Simulation summary

* Gd,F-codoped polar orthorhombic Hf0.5Zr0.5O2 (Pca2₁) with Gd on 6.25% of cation sites and F on 3.12% of anion sites, stress-free, one quasi-random Hf15Zr15Gd2O62F2 cell, uniform polarization reversal with oxygen crossing the cation planes, through Pbcm: PBEsol (remark: not checked against measurements) activation barrier for ferroelectric switching 143.2 meV per formula unit, reaction energy of polarization switching, E_final − E_initial, without dopant rearrangement 0.9 meV per formula unit, P_sp (half the switching charge along c) 64.9 μC/cm²
* wurtzite-type Zn0.67Mg0.33O containing Zr at 4.17% of cation sites and charge-balancing cation vacancies at 4.17% of cation sites, stress-free, one quasi-random Zn28Mg16Zr2O48 cell, single domain: r2SCAN (remark: not checked against measurements) C11 184 GPa, C12 110 GPa, C13 95 GPa, C33 129 GPa, C44 45 GPa
* bare (110) face of tungsten, reaction MoO2Cl2 → MoCl* + O* + O* + Cl* (in which further bonds part too), 1.13 nm² cell: RPBE//r²SCAN+rVV10 (remark: r2SCAN+rVV10 missed its lab check on barriers; a higher saddle may lie on the way; a lower path may exist; other bonds change too; the adsorbed molecule has a nearly broken bond) activation barrier from the adsorbed state 0.34 eV
* gas-phase reaction SiF2I2 → SiF2 + I2: transition-state theory on ωB97M-V//PBE0-D3(BJ) with Lindemann falloff (remark: this method missed its lab check on main-group rates; spin-contaminated) lg(k/s⁻¹) at 300 °C in 100 Pa of N2 -16.3
* CdTe (space group F-43m, #216), Na_Cd at the (111) CTB, a rotation twin, charge -1: PBEsol on r²SCAN geometries (remark: not checked against measurements) dopant segregation energy at the site closest to the fault plane, taken from the side of the polar fault with the lower dopant energy, negative values meaning segregation is favored -0.013 eV
* a-InGaZnO4 model prepared by cooling at 270 K/ps, O atom (bonded to 1 In and 2 Ga; to 1 In, 2 Ga and 1 Zn without the defect; 2.92 Å from the defect) at interstitial H (charge -1; as H on metal; nearest metals Zn at 1.6 Å, Ga at 2.4 Å, Ga at 2.6 Å, Zn at 3.3 Å and Zn at 3.4 Å): HSE06 on r²SCAN geometries (remark: such values missed their lab check; a learned potential made the glass; usually not the lowest form at this charge; includes a lasting rearrangement of the glass) ¹⁷O quadrupolar coupling constant C_Q 5.93 MHz
* complexation equilibrium [SnF2(H2O)4]²⁺ + F⁻ ⇌ [SnF3(H2O)3]⁺ + H2O in water: PBE0-D3(BJ)/SMD//B3LYP-D4 with no outer waters (remark: the same calculation in ωB97M-V/SMD missed its lab check; the method's mean absolute error on like measurements is 8.8 log units) common logarithm of the equilibrium binding constant at 25 °C 27.9
* indium zinc oxide (amorphous, 1 In per 2 Zn), O atom (bonded to 3 In and 1 Zn at 1.97 to 2.40 Å), defect-free, quenched sample 1: r²SCAN with semicore states (remark: such values missed their lab check; a learned potential made the glass) ¹⁷O quadrupolar coupling constant C_Q 2.82 MHz
* vacuum-separated Hf0.5Zr0.5O2 (011) slab containing 8 cation planes and constructed from the non-centrosymmetric orthorhombic structure (space group Pca2_1), polar axis c, Hf and Zr in alternate planes, with 2 × (F⁻ added on the positive face and O replaced by F on the negative face) per 37 Å² cell, faces named by its polarization as cut: r²SCAN+rVV10 (remark: not checked against measurements; the film left that phase as it relaxed, and what it became depends on the search) interlayer spacing between cation layers 1 and 2 (numbered from the positively polarized surface) 1.518 Å, interlayer spacing between cation layers 2 and 3 (numbered from the positively polarized surface) 1.855 Å, interlayer spacing between cation layers 3 and 4 (numbered from the positively polarized surface) 1.703 Å, interlayer spacing between cation layers 4 and 5 (numbered from the positively polarized surface) 1.712 Å, interlayer spacing between cation layers 5 and 6 (numbered from the positively polarized surface) 1.703 Å, interlayer spacing between cation layers 6 and 7 (numbered from the positively polarized surface) 1.854 Å
* ZnO (P63mc) with Ge on 6.25% of the Zn sites (2.6×10²¹ cm⁻³), periodic array of neutral dopants, at the undoped r2SCAN lattice, no spin-orbit coupling: HSE06 on r²SCAN geometries (remark: not checked against measurements) VBM energy of the doped crystal relative to the pristine VBM, after alignment at the host cores 0.144 eV, valence-band-edge spectral weight after doping 63 %, proportion of the VBM wavefunction residing on Ge 0.0 %
* the gas-phase reaction AlH3(NMe3) → AlH2(NMe3) + H: a collision-limit estimate on CCSD(T)//PBE0-D3(BJ) (remark: not checked against measurements) maximum possible log10 k∞ at 200 °C, k∞ in s⁻¹ -23.7, maximum possible log10 k∞ at 300 °C, k∞ in s⁻¹ -16.5, maximum possible log10 k∞ at 400 °C, k∞ in s⁻¹ -11.5
* LaHg3 (space group P6_3/mmc, #194), r2SCAN structure: HSE06 resistivity–mean free path product for transport along a, constant-λ approximation 16.7 ×10⁻¹⁶ Ω m², ρ₀λ product along c (constant mean free path approximation) 15.8 ×10⁻¹⁶ Ω m², ρλ product (constant mean free path, from the direction-averaged conductivity) 16.4 ×10⁻¹⁶ Ω m²
* the gas-phase addition MoO2F2 + BCl3 → MoO(BCl2O)ClF2: CCSD(T)//ωB97X-D3(BJ) (remark: not checked against measurements; a lower saddle may exist; its basis overbinds saddles with such heavy atoms, so the barrier is probably too low) ΔH‡(298 K) relative to separated reactants on the singlet surface 14.8 kJ/mol
* amorphous In-Zn oxide (In:Zn = 1:3), Zn atom (bonded to 4 O at 1.94 to 2.08 Å) (the higher in coupling of 2 such), defect-free, quenched sample 4: LAK on r²SCAN geometries (remark: such values missed their lab check; a learned potential made the glass) C_Q (e²qQ/h) of ⁶⁷Zn 28.3 MHz
* β-Si3N4(0001) with 6.0 OH and 6.0 NH per nm², surface N atom (bonded to H and 2 Si; accepting an H bond from O, donating an H bond to O; 1.4 Å below the surface's top heavy atom; one of 9 alike): r²SCAN+rVV10 (remark: the surface is metastable, as it has a lower form) bond length d(N-H) 1.02 Å, bond length d(N-Si) 1.72 Å, length of the hydrogen bond donated to oxygen, measured between H and the acceptor 2.20 Å, accepted H-bond length (H···acceptor, O donor) 2.01 Å
* amorphous In-Ga-Zn-O (In:Ga:Zn = 5:1:6), O atom (bonded to 1 Ga and 3 Zn; 2.71 Å from the defect) at an O vacancy holding one H (charge -1; as H on metal; the missing O was bonded to 1 In, 1 Ga and 1 Zn; nearest metals Ga at 1.8 Å, Zn at 2.1 Å, In at 2.7 Å, In at 3.0 Å and Zn at 3.0 Å): r2SCAN (remark: not checked against measurements; a learned potential made the glass; it may ionize in a larger cell; metals trap two of the electrons, and in HSE06 such forms are almost never as stable as charge +1; includes a lasting rearrangement of the glass; without the cell's charged background, about 0.2 eV higher per unit of positive charge; with the core hole its sign may differ) initial-state O 1s binding energy relative to the average for oxygen in the defect-free film 0.88 eV, O 1s binding energy shift in the initial-state approximation, relative to the same atom without the defect 0.09 eV
* Si dangling bond back-bonded to three N atoms near the interface of Si3N4 on the polar faces of Al0.25Ga0.75N, 5.1 Å into the amorphous Si3N4 from interface 2, the N face, (000-1), of Al0.25Ga0.75N against Si3N4, total charge 0, reaction: Si• + H2 → Si-H + H: LC-ωPBE (remark: one path at one site in one model; not checked against measurements) initial-state energy relative to the isolated neutral dangling bond and gas-phase H2 0.41 eV, transition-state energy, E_TS, with the bare neutral dangling bond and H2 in the gas phase as the energy zero 0.85 eV, FS energy referenced to the separated reactants, neutral dangling bond and gas-phase H2 0.61 eV, reaction energy from isolated reactants to isolated products 0.42 eV
* monolayer Bi2Se3 on a polar monolayer of α-In2Se3, 1×1 on 1×1 cells, the polar layer strained to fit, the polar layer's dipole towards Bi2Se3, which lies on its fourfold side: HSE06 on r²SCAN+rVV10 geometries (remark: not checked against measurements) valence band maximum at 0.36 of the way from Γ to M relative to the upper vacuum level -5.738 eV, fraction of the VBM probability density in layer 1 from the bottom 100 %, fraction of the VBM probability density in layer 2 from the bottom 0.00 %, conduction band minimum at Γ relative to the top vacuum level -4.961 eV, layer 1 contribution to the CBM (layers counted from the bottom) 5 %, layer 2 contribution to the CBM (layers counted from the bottom) 95 %
* Si(100)-(2×1), with one Cl on each dimer atom, C atom (in C6H10; bonded to 2 C, and to Si of the surface) of reacted 3-hexyne (turned into C6H10Cl (with Cl from the slab, on Si)), coverage 0.85 per nm²: PBEsol ΔSCF on r²SCAN+rVV10 geometries (remark: other products may be lower) C 1s BE (vs. E_vac of the adsorbate-free surface, one-point calibration to experiment) 289.35 eV
* EtNH2 adsorbed on hydroxylated monoclinic HfO2(-111), with 2.3 terminal OH and 2.3 bridging OH per nm², coverage 0.76 per nm², intact: r²SCAN+rVV10 shortest N_ads–Hf_surf bond distance 2.35 Å, closest H···O hydrogen-bonding contact, adsorbate N-H as donor 1.90 Å, largest N-H bond length change upon adsorption 0.016 Å, largest C-N bond length change upon adsorption 0.011 Å
* MoF4 adsorbed on the Mo (110) facet: detailed balance with unit sticking on rev-vdW-DF2 (remark: this method missed its lab check on binding energies) common logarithm of the desorption rate coefficient k_des in s⁻¹ at 200 °C -26.1, common logarithm of the desorption rate coefficient k_des in s⁻¹ at 300 °C -18.2, common logarithm of the desorption rate coefficient k_des in s⁻¹ at 400 °C -12.7
* adsorbate-free α-Al2O3(0001), reaction Al* + 3 Hdmae(g) → Al vacancy holding 3 H + Al(dmae)3(g) (dmae = 2-dimethylaminoethoxide) at a top Al atom (originally bonded to 3 O), 1.37 nm² cell: rev-vdW-DF2//r²SCAN+rVV10 (remark: r2SCAN+rVV10 missed its lab check on which materials etch) overall reaction energy, normalised to the number of atoms removed -1.99 eV
* gas-phase dissociative ionization e⁻ + SbHMe → SbMe + H⁺ + 2 e⁻: B2GP-PLYP-D3(BJ)//ωB97X-D3(BJ) (remark: not checked against measurements) thermodynamic energy threshold E_thr at 0 K 16.11 eV
* SiHOCH3* → CH3O* + SiH* on Si-terminated TaSi2(10-12): rev-vdW-DF2 (remark: not checked against measurements; the surface itself rearranges) reaction energy E_rxn, non-interacting separate adsorbates -0.33 eV